Calculated properties

formula & space group & method & absolute local spin moment on Pu including SOC [μ_B] \\
\hline
monoclinic KTlPu2Br8 & P2/m & r2SCAN+rVV10 & 4.61 \\